Calculated properties

Zn2Al5 in C2/m (+1.5% biaxial strain in the (001) plane) was studied in r²SCAN, where its atomic volume equals 16 A^3/atom.

AgNaCl<sub>2</sub> in P4/mmm ((110) in-plane biaxial strain of +1.6%) was studied in SevenNet-l3i5 (machine-learned potential), where its energy difference ΔE with respect to the unstrained lattice equals 1.546 meV atom⁻¹ and its average in-plane stress (σ<sub>xx</sub> + σ<sub>yy</sub>)/2 (tensile > 0) equals 0.661 GPa.

Within PET-MAD-S 1.6 (machine-learned potential), TaNb2VO10 in Pm (-1% uniaxial strain along [010]) is found to have an atomic volume of 13 A^3/atom.

Within PET-OMAD-S (machine-learned potential), PbSi<sub>3</sub> in P-4m2 is found to have a softest optical mode frequency at q = 0 (negative if unstable) of 73.16 cm⁻¹.